DFT results

1. WMoO6 [P4mm, tetragonal]: GGA-PBEsol (remark: doubtful: the cell and its end members may not have kept one structure) energy of mixing from WO3 and MoO3 in the P4/nmm structure 3.933 meV/atom